| crystal | space group | theory | C44 [GPa] | Poisson's ratio (Voigt–Reuss–Hill average) | empirically predicted hardness HV [GPa] | polycrystalline longitudinal sound velocity [km/s] | polycrystalline shear wave velocity [km/s] | θD from the mean sound velocity [K] |
|---|---|---|---|---|---|---|---|---|
| B2Al4AsSb5 | P3m1 | PET-OMat-S (machine-learned potential) | 30.38 | 0.263 | 5.024 | 4.809 | 2.726 | 308.1 |